DFT results

Calculations on trigonal MgMnTeO6 [P312] (under an applied pressure of 4 GPa) with mTASK (remark: not the ground state) yield a calculated band gap of 2.48 eV.
Calculations on tetragonal Mg3Lu4Al [P4/mmm] (in the Mg3Sc4Al lattice) with SevenNet-0 (machine-learned potential) yield a shear modulus (Hill average) of 21.16 GPa, a Young's modulus (Hill average) of 58.04 GPa, an elastic constant C11 of 89.87 GPa, an elastic constant C12 of 65.89 GPa, an elastic constant C13 of 68.08 GPa and an elastic constant C33 of 92.73 GPa.
Calculations on trigonal BaMgAg2V2O8 [P-3] (+0.8% uniaxial deformation along [0001]) with HSE06 hybrid DFT yield a calculated band gap of 4.36 eV.
Calculations on tetragonal YTiGe [P4/nmm] with MACE-MPA-0 (machine-learned potential) yield a shear modulus (Hill average) of 54.32 GPa, a Young's modulus (Hill average) of 133.6 GPa, an elastic constant C11 of 136.0 GPa, an elastic constant C12 of 68.81 GPa, an elastic constant C13 of 46.92 GPa and an elastic constant C33 of 145.9 GPa.
Measurements on unstrained BeTe (F-43m) find a density of 5.09 g/cm³. Measurements on unstrained BeTe (sphalerite, F-43m) find a = 5.61 Å. With HSE06 hybrid DFT, we obtain for B3 beryllium telluride (under biaxial strain of +1.6% in the (111) plane) a lattice constant a of 5.679 Å, a density of 4.956 g/cm³, a mean distance to the nearest neighbour of 2.439 Å, a shortest distance from Be to its first shell of neighbours of 2.439 Å, a longest distance from Be to its first shell of neighbours of 2.466 Å and a strain normal to the (111) plane of -0.596 %.
With GGA-PBEsol, we obtain for CuC2N3 [Pnma] (at 4 GPa) a volume of 11.2 Å³/atom.
With rVV10, we obtain for Pb2Se3 [R-3m] a formation energy of -0.29 eV/atom.
Calculations on orthorhombic Y2Ni3 [Cmce] with r2SCAN+rVV10 yield a volume of 17.1 Å³/atom.
Calculations on rhombohedral perovskite potassium metaniobate (under biaxial strain of -3% in the (11-20) plane) with r2SCAN meta-GGA yield an energy relative to the unstrained cell of 20.76 meV/atom and a mean in-plane stress, positive in tension of -9.627 GPa.
Calculations on rhombohedral Ir3PtPd [R3m] (under an applied pressure of 2.5 GPa) with BLYP yield a density of states within about 0.2 eV of the Fermi level of 1.249 states/eV per atom.
With optB86b-vdW, we obtain for orthorhombic lithium nitridoferrate(II) (Li4FeN2) [Immm] a magnetic moment of 0.32 μB/atom.
With DD-PBE0, we obtain for monoclinic Mg4ZnCdO6 [C2] a calculated smallest direct gap of 4.696 eV and a median energy of the optical transitions of 12.70 eV.
With DFT-LDA, we obtain for monoclinic Ba4RhAu [C2/m] a formation energy of -0.29 eV/atom.
Calculations on rhombohedral Fe3RhSi4 [R3] with PET-OMat-S (machine-learned potential) yield a bulk modulus of 198 GPa.
With MACE-MPA-0 (machine-learned potential), we obtain for tetragonal YSc2SiC [P4/mmm] a lowest optical phonon at the zone centre (negative if imaginary) of 64.84 cm⁻¹.
Calculations on cubic BaMoSe3 [Pm-3m] with r2SCAN meta-GGA yield a volume of 25.6 Å³/atom.
Calculations on monoclinic MgZnO2 [C2/m] (under biaxial strain of +3% in the (001) plane) with r2SCAN meta-GGA yield a volume of 9.9 Å³/atom.
With WC, we obtain for Pt2Cu2Al [R-3m] (remark: doubtful: it includes the strain energy of another functional's geometry) a formation energy of -0.13 eV/atom.
With rSCAN, we obtain for trigonal Rh3Zn2As [P-3m1] (in the Rh3Zn2Sb lattice) a density of states within about 0.2 eV of the Fermi level of 0.395 states/eV per atom.
With BEEF-vdW, we obtain for monoclinic Cu4MgSn [C2/m] a density of states within about 0.2 eV of the Fermi level of 0.253 states/eV per atom.
With r2SCAN meta-GGA, we obtain for orthorhombic TaRuSi [Pnma] a density of 11.73 g/cm³, a mean distance to the nearest neighbour of 2.494 Å, a lattice constant a of 6.302 Å, a lattice constant b of 3.843 Å, a lattice constant c of 7.248 Å and a mean distance from the Ru site to its 12 nearest neighbours of 2.733 Å.
With GGA-PBEsol, we obtain for monoclinic Pb3Sn2HgSe6 [C2/m] a lattice constant a of 18.48 Å, a lattice constant b of 4.233 Å, a lattice constant c of 8.427 Å, a density of 7.944 g/cm³, a mean distance to the nearest neighbour of 2.954 Å and a β of the conventional cell of 103.5 °.
Calculations on orthorhombic CdNi5 [Cmmm] with PBEsol+DMFT yield a largest lasting moment of a d shell in the paramagnet of 0.293 μB, a largest instantaneous moment of a d shell of 1.012 μB and a mass enhancement of the quasiparticles of 2.249.
Calculations on monoclinic tritin tetraoxide (Sn3O4) [P21/c] (uniaxially strained by +1.5% along [001], zero transverse strain) with r2SCAN+rVV10 yield an electron effective mass of 0.54 m_e.
Calculations on LiNbRuGe [F-43m] with GGA-PBEsol yield a bulk modulus of 183 GPa.
Calculations on rhombohedral In5Al3P4Sb4 [R3m] ((0001) plane strained biaxially by +1.6%, remaining dimensions unchanged) with r2SCAN meta-GGA yield a mean distance to the nearest neighbour of 2.580 Å, a shortest distance from In to its first shell of neighbours of 2.562 Å and a longest distance from In to its first shell of neighbours of 2.854 Å.
With HSE06+D3, we obtain for triclinic C2Cl16Si6 [P-1] (under an applied pressure of 4.5 GPa) a calculated band gap of 5.75 eV.
Calculations on RhNiAg2Al4 [Imm2] with HSE06 hybrid DFT (remark: doubtful: it includes the strain energy of another functional's geometry) yield a formation energy of -0.49 eV/atom.
Calculations on cubic TiBi [P213] (in the ZrBi lattice) with GGA-PBEsol yield a calculated band gap of 0.00 eV.
Calculations on rhombohedral Sr2AgO2I [R-3m] (in the Sr2AgO2Br lattice) with DD-r2SCANH yield a calculated smallest direct gap of 4.928 eV and a median energy of the optical transitions of 9.349 eV.
Calculations on monoclinic SbBN2 [P21/m] with r2SCAN+D3(BJ) yield a mean distance from the Sb site to its 7 nearest neighbours of 3.002 Å.
Calculations on orthorhombic tantalum monoarsenide (TaAs) [Pnma] with r2SCAN meta-GGA (remark: doubtful: two programs disagree under PBEsol) yield an extinction coefficient at 589 nm of 2.415.